{"formula": "Ca5Pd6Si6", "sg": "Im-3m", "xc": "DFT (r2SCAN)", "ε_2^inter(0.5 eV)": 19, "ε_2^inter(0.75 eV)": 31, "ε_2^inter(1 eV)": 13, "ε_2^inter(1.25 eV)": 9.9, "ε_2^inter(1.5 eV)": 12, "ε_2^inter(2 eV)": 9.1}
{"formula": "ScNbW4", "sg": "F-43m, no. 216", "xc": "DFT (r2SCAN)", "closest W–W contact distance [Å]": 2.66, "closest Nb–W contact distance [Å]": 3.12, "closest Sc–W contact distance [Å]": 3.12}